DFT results

We ran HSE06 hybrid DFT on a (101)-oriented surface of CdCoOS (P4/nmm) (10.2 Å thin film) (remark: doubtful) and found that its EA is 4.0 eV.